Simulation summary

PET-MAD-S 1.6 (machine-learned potential) gives substitutional Cs on the Ba site (site 2 of 2) in Ba₂Bi₂O₇ (barium bismuth oxide) (Imma, orthorhombic) (on 1 of 8 sublattice sites) a substitution energy of 5.0 eV.
r²SCAN gives In substituting for Zn in Ba4Mg3Zn (P4/mmm) (1 in 4) (remark: doubtful) a substitution energy of -0.8 eV.
r²SCAN gives substitutional Hg on the In site (14-fold site) in intermetallic LaY₂In₃ (P4/mmm, tetragonal) (on 1 of 12 sublattice sites) a substitution energy of 0.0 eV.
GGA-PBEsol predicts that substitutional S on the F site in LiF₂H (R3̄m, rhombohedral) (on 1 of 16 sublattice sites) has a substitution energy of 6.4 eV.
HSE gives substitutional Co on the Ni site in intermetallic RuRh₂NiAl₄ (Amm2, orthorhombic) (on 1 of 4 sublattice sites) a substitution energy of 0.5 eV.
PET-OMat-S (machine-learned potential) gives Ca substituting for Nb in NbTe4 (C2/c) (1 in 6) a substitution energy of -0.5 eV.
GGA-PBEsol gives substitutional Hf on the Ta site in Mn₂Ta₂O₇ (manganese tantalum oxide) (C2/m, monoclinic) (on 1 of 6 sublattice sites) (remark: not the ground state) a substitution energy of -0.9 eV.
GGA-PBEsol predicts that As substituting for Nb in NbO (Pm-3m) (1 in 12) has a substitution energy of 2.7 eV.
GGA-PBEsol predicts that substitutional Mn on the Ta site in tantalum tetratelluride (C2/c, monoclinic) (on 1 of 6 sublattice sites) has a substitution energy of 1.7 eV.
SG4 gives substitutional Ge on the As site in Cu₃AsS₂Se₂ (Fmm2, orthorhombic) (on 1 of 4 sublattice sites) (remark: doubtful: it includes the strain energy of another functional's geometry) a substitution energy of -1.1 eV.
HSE gives substitutional P on the As site in Sc₂CoAs (scandium cobalt arsenide) (Amm2, orthorhombic) (on 1 of 6 sublattice sites) a substitution energy of -0.4 eV.
r²SCAN gives substitutional Mo on the Bi site in Bi₃La₈Te₄Se (R3̄m, rhombohedral) (on 1 of 6 sublattice sites) a substitution energy of 4.0 eV.
r²SCAN gives substitutional As on the Zn site (6-fold site) in tetragonal zinc orthotitanate (on 1 of 8 sublattice sites) a substitution energy of 3.3 eV.
vdW-DF3-opt1 predicts that Hf substituting for Zr in Sc4ZrRh5 (P4/mmm) (1 in 4) (remark: doubtful: it includes the strain energy of another functional's geometry) has a substitution energy of -0.3 eV.
GGA-PBEsol predicts that substitutional Se on the As site in Rb₅AgAs₂ (rubidium silver arsenide) (R3̄m, rhombohedral) (on 1 of 8 sublattice sites) (remark: doubtful) has a substitution energy of -0.7 eV.
OFR2 predicts that substitutional In on the Al site in Ni₄AlGe (nickel aluminum germanide) (Pmc2₁, orthorhombic) (on 1 of 4 sublattice sites) (remark: doubtful: it includes the strain energy of another functional's geometry) has a substitution energy of 1.6 eV.